First-principles data

Crystal; Symmetry; Method; E_form [eV per atom]; measured
trigonal In₂Te; P3̄m1; r2SCAN+rVV10; -0.3; In2Te (phase not stated): formation enthalpy = -19 kcal/mol (298 K)
hexagonal BaLa₄Si₃O₁₃; P6̄; r2SCAN; -3.5; -